Calculated properties

t-Hf0.5Zr0.5O2 (P42/nmc) co-doped on the anion sublattice with 1.56% N and 1.56% F (unstressed, disorder represented by a single Hf16Zr16O62NF quasirandom cell) was studied in DFT-PBEsol (remark: the same calculation in r2SCAN+rVV10 missed its lab check), where its energy relative to the polar o-phase (Pca2_1) equals 52.8 meV per formula unit.